First-principles data

| Formula | Space group | System | Theory | Remark | Result |
|---|---|---|---|---|---|
| bare TiN(100) | - | reaction RuO4 → RuO3* + O* at a full inhibitor layer of benzotriazole (bound by benzotriazole → C6H4N3* + ½ H2; 5.0 per nm²), less one molecule per cell,, 1.78 nm² cell, gas at 10 Pa | transition-state theory on r²SCAN+rVV10 | not checked against measurements; from a constrained structure, not a true saddle; the adsorbed precursor is ionized, so this holds only at about one per cell; the rate leaves out the wait in a deeper state, so may be far too fast; the top may be a constrained point on the way into the layer; with estimated vibrations | log10 of the net rate per site in s⁻¹ at 150 °C, ignoring competing reactions -2.6; log10 of the net rate per site in s⁻¹ at 250 °C, ignoring competing reactions -2.0; log10 of the net rate per site in s⁻¹ at 350 °C, ignoring competing reactions -1.6 |
| Σ13 (52-70)[0001] symmetric tilt grain boundary in hcp Ru | - | - | RPBE | the same calculation in r2SCAN missed its lab check | specific grain boundary energy 1.816 J m-2 |
| silicon (amorphous, hydrogenated, 10 at.% H, cell formula H12Si108) | - | reaction Si-H + HF → Si-F + H2 of one molecule with one Si-H bond, at one 1.5 Å bond picked for a low product, with the attacked Si bonded to 1 H and 3 Si, and the leaving H to 1 Si, with the molecule beside it, before it reacts | r²SCAN+rVV10 | a learned potential made the glass | QTAIM charge of the attacked Si center 0.49 e; QTAIM charge of the leaving H atom -0.66 e; partial charge (Bader) on the molecule's F -0.80 e; Bader charge on the transferred H atom 0.71 e |
| pair of neutral Ne and Ni atoms in vacuum | - | lowest electronic state found, relative to the separate atoms | scalar-relativistic r²SCAN | not checked against measurements | interaction potential at an internuclear distance of 0.15 Å 9541.6 eV; interaction potential at an internuclear distance of 0.2 Å 5417.4 eV; interaction potential at an internuclear distance of 0.25 Å 3403.1 eV; interaction potential at an internuclear distance of 0.3 Å 2300.0 eV; interaction potential at an internuclear distance of 0.35 Å 1553.5 eV; interaction potential at an internuclear distance of 0.4 Å 1062.8 eV |
| SiSiSi on Mo(321) | - | - | rev-vdW-DF2 | an adsorbate's atoms are at most weakly bonded to each other | net charge of the adsorbed species by Bader analysis -1.03 e; adsorption-induced work function shift Δφ for a surface area of 1.11 nm² per adsorbate 0.22 eV; highest-frequency harmonic mode of the adsorbate 280 cm-1 |
| amorphous indium gallium zinc oxide (In:Ga:Zn = 3:2:1 in atomic ratio) with interstitial hydrogen | - | - | HSE06 (relaxed in HSE06) | a learned potential made the glass; not checked against measurements; the RPA puts such levels lower in energy | σ[ε(+1/-1)] across samples (lowest-energy site for each q, only the hydride for q = -1) 0.14 eV |
| OH-terminated amorphous Al2O3 (7.2 OH nm⁻²) | - | reaction O-[C4H12NSi]* + Mo(NtBu)2(NMe2)2 → O-Mo(NtBu)2(NMe2)* + [C4H12NSi]NMe2 (Mo(NtBu)2(NMe2)2 = bis(tert-butylimido)bis(dimethylamido)molybdenum) at a full inhibitor layer of bis(dimethylamino)dimethylsilane (bound by SiMe2(NMe2)2 + H* → SiC4H12N* + C2H7N; 1.8 per nm²), 1.11 nm² cell | ωB97M-V//r²SCAN+rVV10 | not checked against measurements; a higher saddle may lie on the way; an unconfirmed saddle; one patch of a glass that a learned potential made; the slab has a lower form | transition-state energy relative to the separated reactants 2.42 eV |
| InGaZnO4 (amorphous, low density, 5.53 g/cm³) | - | O atom (bonded to 2 Ga and 1 Zn; to 1 In, 2 Ga and 1 Zn without the defect; 3.38 Å from the defect) at interstitial H (charge -1; as H on metal; nearest metals In at 2.0 Å, In at 2.0 Å, Zn at 2.4 Å, Zn at 2.9 Å and In at 3.1 Å) | HSE06 on r²SCAN geometries | such values missed their lab check; a learned potential made the glass; usually not the lowest form at this charge | nuclear quadrupole coupling constant C_Q of ¹⁷O 4.28 MHz |
| α-GaN | - | hydrogen replacing nitrogen, neutral, H relaxed off the site, like an interstitial beside a vacancy, 1e20 defects/cm³, averaged over directions | HSE06 (partly with r²SCAN force constants) + T-matrix and Boltzmann transport | the same calculation in r2SCAN missed its lab check; from a small supercell, whose images affect the defect strongly | phonon thermal conductivity k_ph at 300 K for a Casimir length of 20 nm 16.1 W/m·K; phonon thermal conductivity k_ph at 300 K for a Casimir length of 100 nm 31.9 W/m·K; phonon thermal conductivity k_ph at 300 K for a Casimir length of 1000 nm 49.9 W/m·K |
| Cu substituted for Si at the (211) twin boundary of C11b-type MoSi2 | - | one solute atom per 0.85 nm² | DFT-r2SCAN | not checked against measurements | E_seg,min (from a substitutional site in bulk MoSi2, negative if bound) -1.05 eV |
| gas-phase reaction MoOF4 + SiCl(OSiH3)3 → Mo(OSi(OSiH3)3)ClF4 | - | second reactant: a molecular model of a chloride; surface modeled: silica | transition-state theory with Eckart tunneling on PBE0-D3(BJ)//ωB97X-D3(BJ) | not checked against measurements | log10 of the high-pressure-limit rate constant (cm³ molecule⁻¹ s⁻¹) at 100 °C -32.8; log10 of the high-pressure-limit rate constant (cm³ molecule⁻¹ s⁻¹) at 200 °C -29.4; log10 of the high-pressure-limit rate constant (cm³ molecule⁻¹ s⁻¹) at 300 °C -27.1; log10 of the high-pressure-limit rate constant (cm³ molecule⁻¹ s⁻¹) at 400 °C -25.5 |
| Cu | Fm-3m | fluorine interstitial defect, most stable site, F next to 6 Cu | DFT-r2SCAN | - | ħω_min of the three F normal modes (frozen host) 39 meV; intermediate ħω of the three localized F modes in a rigid host lattice 39 meV; highest F vibrational frequency ħω in the rigid-lattice approximation 39 meV |
| S substituting for Ni at the Σ9 (221)[1-10] symmetric tilt grain boundary in CsCl-type NiAl | - | substituting for Ni 1.3 Å from the boundary plane, one solute atom per 0.74 nm² | DFT-r2SCAN | not checked against measurements | segregation energy from substitutional solution in the NiAl bulk (negative when the solute is bound) -1.28 eV |
| amorphous SiO2 with 4.1 OH per nm² | - | acetone adsorbed, 1.45 nm² cell | transition-state theory on rev-vdW-DF2//r²SCAN+rVV10 | not checked against measurements; one patch of a glass that a learned potential made; the slab has a lower form | Arrhenius activation energy E_a,des for desorption of the intact molecule, T = 250 °C 1.04 eV; log10 of the rate coefficient for molecular desorption in s⁻¹ at 150 °C 5.2; log10 of the rate coefficient for molecular desorption in s⁻¹ at 250 °C 7.6; log10 of the rate coefficient for molecular desorption in s⁻¹ at 350 °C 9.1; log10 of the rate coefficient for molecular desorption in s⁻¹ at 450 °C 10.3 |
| Si(111), with one H on each top Si atom | - | etch step (*Si)GeBr3 + HF(g) → *SiH + GeBr3F(g) (HF breaking the last Ge-Si back bond), 1.15 nm² cell | HSE06-D3(BJ)//r²SCAN+rVV10 with a ωB97M-V cluster correction | r2SCAN+rVV10 missed its lab check on barriers; a lower path may exist | reaction barrier with respect to the adsorbed reactant 2.67 eV; transition-state energy relative to the separated reactants 2.45 eV; E_a,rev (from the adsorbed products) 2.36 eV |
| Ni in place of one Cu atom 3.5 Å below the Al-terminated θ-CuAl2(001) surface | - | - | rev-vdW-DF2 | this method missed its lab check on pure metals | formation energy of substitutional Ni with respect to elemental solid Cu and ferromagnetic bulk Ni -1.01 eV |